Calculated properties

Compound  Space group  Case  Functional  Remark  Result
strontium magnesium fluoride  Cmcm  (010) face, outermost layer 2 F, subsurface Sr  r²SCAN  -  perpendicular relaxation of the outermost fluorine atoms away from the slab's central plane -0.13 angstrom
HfCu₂P₂  P-3m1  (10-12) face, outermost layer P, subsurface Cu  r²SCAN  -  perpendicular relaxation of the outermost phosphorus atoms away from the slab's central plane 0.07 angstrom
Ba₃CaRuO₆  R-3c  (11-20) face, outermost layer 2 Ba, subsurface 2 O  r²SCAN  The ionisation energy lies outside the usual range, so it may be wrong  perpendicular relaxation of the outermost barium atoms away from the slab's central plane -0.19 angstrom
Ca₂GeB₂O₇  P-42₁m  (201) face, outermost layer O, subsurface O, O and B  r²SCAN  -  perpendicular relaxation of the outermost oxygen atoms away from the slab's central plane -0.39 angstrom